Calculated properties

Formula & Symmetry & System & Method & Remark & Result \\
\hline
Pd5Sn & R32 & neutral Sn-on-Pd antisite (next to 10 Pd and 2 Sn), 24-atom cell & r²SCAN+rVV10 & - & density of states within about 0.4 eV of the Fermi level 0.529 states/eV per atom \\
Y2FePt3Ge4 & P-4m2 & - & r²SCAN+SOC & - & density of states within about 0.4 eV of the Fermi level 0.447 states/eV per atom \\
Ga4N2PAs & No. 8 & (010) face, 7.1 Å film & HSE06 hybrid DFT & doubtful: it includes the strain energy of another functional's geometry & surface energy 0.15 J/m2 \\
zinc molybdenum nitride ZnMoN2 & No. 194 & (11-20) face, 5.8 Å film & DFT-LDA & - & work function 4.40 eV \\
Mn4GeS8 & - & (001) film, about 14 Å thick (on the ordered crystal's own axes), with Se for the outermost S & DFT (PBEsol) & - & net moment 0.29 μB/atom \\
gallium titanium oxide Ga2Ti2O7 & No. 14 & neutral Ti vacancy, 44-atom cell, from the pure elements & r2SCAN meta-GGA & doubtful: it includes the strain energy of another functional's geometry & defect formation energy 13.51 eV \\
ordered Mg0.375Cd0.625Se & No. 6 & neutral Se vacancy (site 2 of 6), 32-atom cell & HSE06 hybrid DFT & - & calculated widest gap near the Fermi level 2.623 eV; calculated gap between filled and empty levels 2.623 eV \\
magnesium cyanamide & No. 194 & B substituting for C, 25% B & N12 & doubtful: the moment doesn't fit the electron count, so bands are partly filled on this k-mesh & calculated widest gap near the Fermi level 3.153 eV; calculated gap between filled and empty levels 0.000 eV \\